When VNa₃H₆ [R-3, No. 148] (using the Na₃CrH₆ cell parameters) is calculated with LDA, the near-Fermi-level density of states (DOS, window half-width ≈ 0.2 eV) is 0.687 states/eV per atom, the spin polarisation near the Fermi level is 100 % and the maximum site-projected spin moment is 1.658 μB.
When ZnRu₂V [P4/mmm, No. 123] (uniaxial strain ε = -1% along [110]) is calculated with PBEsol, the near-Fermi-level density of states (DOS, window half-width ≈ 0.2 eV) is 0.675 states/eV per atom, the average vF is 3.556 10⁵ m/s, the strain energy Es is 1.174 meV per atom and the uniaxial stress (tension positive) is -2.902 GPa.
When PdV₆Sb [Pm-3, No. 200] is calculated with r²SCAN-L, the near-Fermi-level density of states (DOS, window half-width ≈ 0.2 eV) is 1.261 states/eV per atom, the spin polarisation near the Fermi level is 0.19 % and the maximum site-projected spin moment is 0.371 μB.
We ran HSE06 on ordered Ga₁.₅Al₀.₅NAs [Cmm2, No. 35] and found that its near-Fermi-level density of states (DOS, window half-width ≈ 0.2 eV) is 0.079 states/eV per atom.
We ran vdW-DF2 on GaZn₂Sc₃ [P4/mmm, No. 123] and found that its near-Fermi-level density of states (DOS, window half-width ≈ 0.2 eV) is 0.884 states/eV per atom.
We ran r²SCAN-L on MoP₂ (molybdenum diphosphide) [Cmc2₁, No. 36] (-1.5% uniaxial deformation along [100], cell otherwise fixed) and found that its near-Fermi-level density of states (DOS, window half-width ≈ 0.2 eV) is 0.168 states/eV per atom, its strain energy Es is 3.505 meV per atom and its uniaxial stress (tension positive) is -4.774 GPa.
We ran BEEF-vdW on SnZnAsSb [R3m, No. 160] and found that its near-Fermi-level density of states (DOS, window half-width ≈ 0.2 eV) is 0.042 states/eV per atom.
We ran HISS on Mo₂NbC₂N [Amm2, No. 38] and found that its near-Fermi-level density of states (DOS, window half-width ≈ 0.2 eV) is 0.097 states/eV per atom, its Voigt–Reuss–Hill shear modulus is 274.2 GPa, its Hill Young's modulus EH is 667.8 GPa, its Poisson's ratio (Hill) is 0.218, its aggregate compressional wave velocity VP is 9.326 km s⁻¹ and its vt (polycrystal) is 5.601 km s⁻¹.
When CuSr [R-3m, No. 166] (uniaxial strain ε = -1% along [0001]) is calculated with r²SCAN+SOC, the near-Fermi-level density of states (DOS, window half-width ≈ 0.2 eV) is 0.538 states/eV per atom, the average vF is 5.173 10⁵ m/s, the strain energy Es is 0.366 meV per atom and the uniaxial stress (tension positive) is -0.350 GPa.
We ran vdW-DF-cx on V₃Se₂ [I4/mmm, No. 139] and found that its near-Fermi-level density of states (DOS, window half-width ≈ 0.2 eV) is 0.658 states/eV per atom.
We ran optPBE-vdW on Al₂Pd [I4/mmm, No. 139] and found that its near-Fermi-level density of states (DOS, window half-width ≈ 0.2 eV) is 0.225 states/eV per atom, its average vF is 10.35 10⁵ m/s and its relative total energy (Fm-3m phase taken as zero) is 62.18 meV per atom.
When Sc₃C [P6₃/mcm, No. 193] (using the Sc₃O cell parameters) is calculated with HSE06, the near-Fermi-level density of states (DOS, window half-width ≈ 0.2 eV) is 0.905 states/eV per atom.